With r2SCAN+rVV10 on rescaled rev-vdW-DF2 geometries, we obtain for Ni/Si-terminated NiSi(010) with one Si atom in the outermost plane replaced by W (b < a < c setting) (remark: the same calculation in rev-vdW-DF2 missed its lab check on pure metals) an E_sub (W replacing Si, solid W and Si as references) of 2.95 eV and a segregation energy relative to the equivalent site 5.0 Å below the surface (negative if this site is favored) of -0.47 eV.
Calculations on the surface reaction COH_ads → OH_ads + C_ads at the Si-terminated (10-12) surface of TaSi₂ with rev-vdW-DF2 (remark: this method missed its lab check) yield an E_TS − E_IS, with the adsorbed reactant as initial state of 0.66 eV.
Calculations on an isolated pair of neutral Si and Ga atoms (lowest electronic state found, relative to the separate atoms) with scalar-relativistic CCSD(T) (remark: not checked against measurements) yield a V(r = 0.5 Å) of 854.0 eV, a V(r = 0.7 Å) of 284.0 eV, a V(r = 0.8 Å) of 165.7 eV, a V(r = 0.9 Å) of 101.3 eV, a V(r = 1 Å) of 64.86 eV and a V(r = 1.1 Å) of 42.66 eV.
With r2SCAN-D4//PBE0-D3(BJ), we obtain for the gas-phase reaction As(OEt)3 + NH3 → As(NH2)(OEt)2 + EtOH (remark: not checked against measurements) a ΔH(298 K) of reaction of 31.5 kJ mol⁻¹.